DFT results

| crystal | case | functional | remark | bond cleavage energy at 0 K [eV] |
|---|---|---|---|---|
| gas-phase dissociation SiH(NsBu2) → SiH + NsBu2 | - | r²SCAN-D4//ωB97X-D3(BJ) | not checked against measurements | 3.74 |
| the gas-phase dissociation Ru(PhEt)(chd) → Ru(chd) + PhEt | PhEt: ethylbenzene, chd: 1,3-cyclohexadiene | PBE0-D3(BJ)//ωB97X-D3(BJ) | not checked against measurements | 3.14 |
| gas-phase dissociation BMe3(NCMe) → BMe2(NCMe) + CH3 | NCMe: acetonitrile | PBE0-D3(BJ)//ωB97X-D3(BJ) | not checked against measurements | 2.45 |
| the gas-phase dissociation Ga(Me-amd) → Ga + Me-amd | Me-amd: N,N'-dimethylacetamidinato | r²SCAN-D4//ωB97X-D3(BJ) | not checked against measurements | 3.53 |
| the gas-phase dissociation GeMe3(iPr) → GeMe2(iPr) + CH3 | - | ωB97M-V//ωB97X-D3(BJ) | not checked against measurements | 3.44 |
| gas-phase dissociation ZnMe(iPr) → Zn(iPr) + CH3 | - | PBE0-D3(BJ)//ωB97X-D3(BJ) | not checked against measurements | 2.89 |
| gas-phase dissociation Me2C=CH2 → CH3CCH2 + CH3 | parent molecule: isobutene | ωB97M-V//ωB97X-D3(BJ) | not checked against measurements | 4.23 |
| the gas-phase dissociation MnOCl → MnO + Cl | - | ωB97M-V//ωB97X-D3(BJ) | not checked against measurements; spin-contaminated | 3.87 |